First-principles data

Li2SiSe3 in Cc
functional: LDA
mean electron effective mass: 0.35 electron masses

SrPb2Te3 in P-3m1
functional: HSE06
mean electron effective mass: 0.19 electron masses

Sr3V2O8 in R-3m, +1.5% uniaxial strain along [1-100], other dimensions held
functional: r²SCAN
remark: doubtful
mean electron effective mass: 2.21 electron masses

Cs2ScCl5 in P4/mmm
functional: PBEsol
remark: doubtful
mean electron effective mass: 2.50 electron masses

Hf2ZrNi4Sb4 in I-42m
functional: HISS
remark: doubtful: the k-points may have missed a band edge, or a crossing of bands
mean electron effective mass: 0.89 electron masses

Li4CoSn2S7 in C2
functional: WC
remark: doubtful: the result may owe much to the strain of another method's geometry
mean electron effective mass: 2.80 electron masses

C9H7N5 in P-1, at 4.5 GPa
functional: r²SCAN+D3(BJ)
mean electron effective mass: 2.65 electron masses

BaAuNiF6 in C2
functional: PBEsol
remark: doubtful: the gap is so narrow that the bands may be inverted
mean electron effective mass: 5.76 electron masses

C2H3N in P21/c, at 6 GPa
functional: r²SCAN+D3(BJ)
mean electron effective mass: 1.30 electron masses

RbScTe2 in R-3m
functional: HSE12
mean electron effective mass: 0.55 electron masses

gold(I) cyanide in R3m
functional: r²SCAN+rVV10
mean electron effective mass: 0.41 electron masses

SnGe3O8 in C2/m, uniaxial strain ε = +1% along [100]
functional: r²SCAN
mean electron effective mass: 0.24 electron masses

GeSi5 in P2/c
functional: LDA
remark: doubtful
mean electron effective mass: 0.28 electron masses

KAsHf2O6 in Amm2, at 6 GPa
functional: WC
mean electron effective mass: 1.10 electron masses

C8H22N2O20 in P-1, at 4.5 GPa
functional: r²SCAN+D3(BJ)
remark: doubtful
mean electron effective mass: 6.41 electron masses

Cs2PbTe2 in Ibam, +2.4% equibiaxial strain in (001)
functional: PBEsol
remark: doubtful
mean electron effective mass: 1.07 electron masses

C14H24Pb2 in C2/m
functional: r²SCAN
remark: doubtful
mean electron effective mass: 2.82 electron masses

2H-WTe2 in P63/mmc, at 4 GPa
functional: TM
mean electron effective mass: 0.38 electron masses

Mg3Y2LuN3O3 in C2/m, in the unit cell of Mg3LuSc2N3O3
functional: PBEsol
mean electron effective mass: 0.13 electron masses

InSbS in C2/m
functional: PBEsol+D3(BJ)
mean electron effective mass: 0.17 electron masses

FeVAs2O8F2 in P-1
functional: GAM
remark: doubtful
mean electron effective mass: 2.54 electron masses

NiSeO3 in Pnma, -4.5% biaxial strain in the (001) plane, other dimensions held
functional: r²SCAN+rVV10
remark: not the ground state; doubtful
mean electron effective mass: 2.19 electron masses

Ag3NbS3Se in R3m
functional: r²SCAN
mean electron effective mass: 1.33 electron masses

LiSbO2 in P4/nmm
functional: r²SCAN+D3(BJ)
mean electron effective mass: 0.29 electron masses

LaHfSbO6 in P312
functional: MS1
mean electron effective mass: 0.56 electron masses

Bi2Se2S in R3m
functional: r²SCAN+rVV10
mean electron effective mass: 0.18 electron masses

Li5PO in P4/mmm
functional: LDA
mean electron effective mass: 0.49 electron masses

NaBeBi in P4/nmm
functional: TASK
mean electron effective mass: 0.29 electron masses

Pb3Nb2O8 in R-3m
functional: LDA
mean electron effective mass: 1.78 electron masses

kyanite (Al2SiO5) in P-1, uniaxial strain ε = -1.6% along [100]
functional: PBEsol
mean electron effective mass: 0.41 electron masses

LiScO2 in R-3m
functional: mBJ
mean electron effective mass: 1.74 electron masses

C2H2Cl4 in P21/c
functional: rMS-RPBEl
remark: doubtful
mean electron effective mass: 7.66 electron masses